Simulation summary

formula  symmetry  method  remark  net spin moment [μB per atom]
Cu2 Mg1 S4 Sn1  I-42m, #121  DFT-HSE06  -  0.00
Mg1 Rh48 W15  Fmm2, #42  DFT-r2SCAN  -  0.00
Fe1 O6 Sb2  P4_2/mnm, #136  DFT-HSE06  -  0.00
Ba1 Bi1 Pd2 Sb1  P2_1/m, #11  r²SCAN+rVV10  -  0.00
F6 Ga1 Li1 Rb2  Fm-3m, #225  DFT-r2SCAN  -  0.00
Hf1 O4 V1  C2/m, #12  r²SCAN+U  the magnetic order is undecided  0.17
Co3 Mn5  Cmmm, #65  OFR2  -  0.17
Ag4ZnSi2S7  Cc  DFT-HSE06  -  0.00
Mg2 O3 Zn1  P-3m1, #164  r²SCANh  -  0.00
Ag24RuP7Te32  P1  r²SCAN+rVV10  -  0.05
Nb3 Se8 W1  Cm, #8  r²SCAN+rVV10  the magnetic order is undecided  0.08
MnSn7Nb8O28  C2  r²SCANh  the magnetic order is undecided  0.11